DFT results

According to HISS, the molecular O2 interstitial defect in low-density a-InGaZnO4 (4.75 g/cc) (next to a void, where at charge 0 it settles as molecular O2 in the triplet state, both O atoms lacking bonds to metal cations) (remark: a learned potential made the glass; not checked against measurements, and a related check on crystals missed; one site in one model) has a charge-state transition level (0/-2) under the CBM of 0.61 eV, a charge-state transition level (0/-1) under the CBM of 0.80 eV and a charge-state transition level (-1/-2) under the CBM of 0.42 eV.